Simulation summary

With r²SCAN+rVV10, we obtain for LaPt2(111)/B6O(0001) (remark: this method failed a lab check: work of separation) a work of separation (WoS) of 4.16 J m-2.